Calculated properties

Within hybrid DFT (HSE06), the V_In–Hᵢ complex in bixbyite In₂O₃ (Ia-3) (charge -1, spin 1/2, on the In site with 6 O at a mean 2.19 Å, about C1 symmetry, nucleus: In with 6 O at 2.09 to 2.21 Å, 2.18 Å from the atom with the most spin) (remark: this charge is never the stable one; the isotropic part lacks core polarization) is found to have a ¹¹⁵In isotropic hyperfine constant of -103 MHz and an anisotropic ¹¹⁵In hyperfine interaction constant b (A∥ = a + 2b) of -3.01 MHz.
Within PBEsol on HSE06 geometries, the Sn_In–Zn_Ga complex in ZnGaInO₄ (P2/m) (Ga and Zn ordered in rows, charge +1, spin 1/2, on the In site with 6 O at a mean 2.19 Å, about Cs symmetry, nucleus: In with 6 O at 2.15 to 2.25 Å, 3.14 Å from the atom with the most spin) (remark: not a gapped ground state in this method; the isotropic part lacks core polarization) is found to have a ¹¹⁵In isotropic hyperfine constant of -25.1 MHz and an anisotropic ¹¹⁵In hyperfine interaction constant b (A∥ = a + 2b) of -0.35 MHz.